First-principles data

When tetragonal Ta3Nb (No. 131) is calculated with DFT (PBEsol), the wavenumber of the lowest-lying optical phonon at the Brillouin zone centre (negative if imaginary) is 48.64 1/cm.
We ran PET-OMat-S (machine-learned potential) on tetragonal Zn2Ca3Na (No. 99) (at the lattice parameters of SrCa3Zn2) and found that its wavenumber of the lowest-lying optical phonon at the Brillouin zone centre (negative if imaginary) is 42.94 1/cm.
We ran BEEF-vdW on MoSiGe (P3212) and found that its wavenumber of the lowest-lying optical phonon at the Brillouin zone centre (negative if imaginary) is 146.8 1/cm.
When trigonal AlGa3P2Sb2 (No. 156) is calculated with DFT (r2SCAN), the wavenumber of the lowest-lying optical phonon at the Brillouin zone centre (negative if imaginary) is 39.98 1/cm.
When hexagonal Cr3N (No. 182) ((0001) in-plane biaxial strain of -4.5%) is calculated with PET-OMat-S (machine-learned potential), the wavenumber of the lowest-lying optical phonon at the Brillouin zone centre (negative if imaginary) is 121.3 1/cm.
We ran DFT (r2SCAN) on orthorhombic magnesium silicon nitride (No. 33) (uniaxial strain ∥ [100]: +2.4%, transverse dimensions constant) and found that its wavenumber of the lowest-lying optical phonon at the Brillouin zone centre (negative if imaginary) is 219.9 1/cm, its ⟨ε∞⟩ is 4.101 and its direction-averaged n(0) is 2.025.
When tetragonal Co2CaSiSb (No. 107) ((001) in-plane biaxial strain of +2.4%) is calculated with MACE-MPA-0 (machine-learned potential), the wavenumber of the lowest-lying optical phonon at the Brillouin zone centre (negative if imaginary) is 118.1 1/cm.
We ran DFT (r2SCAN) on rhombohedral CrV4 (No. 166) (pressurized to 12 GPa) and found that its wavenumber of the lowest-lying optical phonon at the Brillouin zone centre (negative if imaginary) is 236.0 1/cm.
We ran Stillinger-Weber (force field) on monoclinic Hg3Cd2STe4 (No. 8) (uniaxial strain ε = -1.6% along [010]) and found that its wavenumber of the lowest-lying optical phonon at the Brillouin zone centre (negative if imaginary) is 37.46 1/cm.
When rhombohedral HgCdTe2 (No. 160) is calculated with DFT-LDA, the wavenumber of the lowest-lying optical phonon at the Brillouin zone centre (negative if imaginary) is 19.86 1/cm.
We ran DFT (PBEsol) on orthorhombic RhW (No. 51) ((010) in-plane biaxial strain of +1.2%) and found that its wavenumber of the lowest-lying optical phonon at the Brillouin zone centre (negative if imaginary) is 81.93 1/cm.
When cubic Mg2C (magnesium methanide) (No. 225) ((001) in-plane biaxial strain of -1.5%) is calculated with SevenNet-0+D3(BJ) (machine-learned potential), the wavenumber of the lowest-lying optical phonon at the Brillouin zone centre (negative if imaginary) is 350.3 1/cm.
We ran DFT (PBEsol) on rhombohedral AlTlPAs (No. 160) and found that its wavenumber of the lowest-lying optical phonon at the Brillouin zone centre (negative if imaginary) is 31.25 1/cm.
When SrLaAg2Sb2 (P-3m1) is calculated with PET-MAD-S 1.6 (machine-learned potential), the wavenumber of the lowest-lying optical phonon at the Brillouin zone centre (negative if imaginary) is 40.33 1/cm.
We ran PET-OMAD-S (machine-learned potential) on trigonal AlCdRbBr6 (No. 149) and found that its wavenumber of the lowest-lying optical phonon at the Brillouin zone centre (negative if imaginary) is 30.51 1/cm.
When NbW2S4Te2 (Cm) is calculated with r2SCAN+D3(BJ), the wavenumber of the lowest-lying optical phonon at the Brillouin zone centre (negative if imaginary) is 79.86 1/cm.
When rock-salt CaO (Fm-3m) (+1.6% biaxial strain in the (111) plane) is calculated with N12, the wavenumber of the lowest-lying optical phonon at the Brillouin zone centre (negative if imaginary) is 247.2 1/cm, the ⟨ε∞⟩ is 3.685, the direction-averaged n(0) is 1.919 and the linear birefringence (e-ray index minus o-ray index) is -0.012. As measured, unstrained CaO (Fm-3m) has an electronic permittivity of 3.28 (square of refractive index, labelled sodium D line). As measured, unstrained CaO (NaCl type, Fm-3m) has a refractive index of 1.84 (average over various wavelengths).
When monoclinic MnCaS2O8 (No. 12) is calculated with MACE-MPA-0 (machine-learned potential), the wavenumber of the lowest-lying optical phonon at the Brillouin zone centre (negative if imaginary) is 54.83 1/cm.
We ran PBE0 on sphalerite-type cadmium(II) selenide (uniaxial strain ε = +1.5% along [110]) and found that its wavenumber of the lowest-lying optical phonon at the Brillouin zone centre (negative if imaginary) is 160.3 1/cm.
When monoclinic WNb5 (No. 12) is calculated with DFT (PBEsol), the wavenumber of the lowest-lying optical phonon at the Brillouin zone centre (negative if imaginary) is 117.2 1/cm.
We ran DFT (PBEsol) on Mg3Zn2S3Se2 (R3m) (at 1 GPa) and found that its wavenumber of the lowest-lying optical phonon at the Brillouin zone centre (negative if imaginary) is 31.24 1/cm, its ⟨ε∞⟩ is 5.264, its direction-averaged n(0) is 2.294 and its linear birefringence (e-ray index minus o-ray index) is -0.079.
We ran MACE-MPA-0 (machine-learned potential) on trigonal NbHfZrN3 (No. 156) and found that its wavenumber of the lowest-lying optical phonon at the Brillouin zone centre (negative if imaginary) is 83.98 1/cm.
We ran DFT-LDA on hexagonal CaBaAs2 (No. 187) (uniaxial strain ∥ [1-100]: +2%, transverse dimensions constant) and found that its wavenumber of the lowest-lying optical phonon at the Brillouin zone centre (negative if imaginary) is 90.91 1/cm.
When B3AlP3As (Amm2) is calculated with GFN1-xTB (tight binding), the wavenumber of the lowest-lying optical phonon at the Brillouin zone centre (negative if imaginary) is -61.79 1/cm.
We ran PET-OMat-S (machine-learned potential) on MnP-type palladium monosilicide (No. 62) (uniaxial strain ε = -1.2% along [001]) and found that its wavenumber of the lowest-lying optical phonon at the Brillouin zone centre (negative if imaginary) is 80.14 1/cm.
When Hg3SeTe2 (P63mc) is calculated with DFT (r2SCAN), the wavenumber of the lowest-lying optical phonon at the Brillouin zone centre (negative if imaginary) is 14.06 1/cm.
When cubic In4P3Bi (No. 215) is calculated with DFT (PBEsol), the wavenumber of the lowest-lying optical phonon at the Brillouin zone centre (negative if imaginary) is 42.37 1/cm.
When trigonal ZrTl2F6 (No. 164) (pressurized to 7.5 GPa) is calculated with DFT (PBEsol), the wavenumber of the lowest-lying optical phonon at the Brillouin zone centre (negative if imaginary) is 58.52 1/cm, the ⟨ε∞⟩ is 3.459, the direction-averaged n(0) is 1.860 and the linear birefringence (e-ray index minus o-ray index) is -0.052.
When fluorite-type platinum dialuminide (uniaxial strain ε = +2.4% along [111]) is calculated with DFT (PBEsol), the wavenumber of the lowest-lying optical phonon at the Brillouin zone centre (negative if imaginary) is 228.0 1/cm.
We ran hybrid DFT (HSE06) on tetragonal AlCoGe (No. 129) ((110) in-plane biaxial strain of -1%) and found that its wavenumber of the lowest-lying optical phonon at the Brillouin zone centre (negative if imaginary) is 145.6 1/cm.
When orthorhombic SrS3 (strontium trisulfide) (No. 41) is calculated with DFT (r2SCAN), the wavenumber of the lowest-lying optical phonon at the Brillouin zone centre (negative if imaginary) is 32.10 1/cm.
We ran DFT (r2SCAN) on rhombohedral Ca4N2ClI (No. 166) and found that its wavenumber of the lowest-lying optical phonon at the Brillouin zone centre (negative if imaginary) is 64.88 1/cm, its mean phonon thermal conductivity κph at a temperature of 300 K is 4.383 W/mK, its lattice contribution to the thermal conductivity normal to the c axis at room temperature is 5.755 W/mK, its lattice contribution to the c-axis thermal conductivity at room temperature is 1.640 W/mK and its κl,avg (300 K, no isotope scattering) is 4.439 W/mK.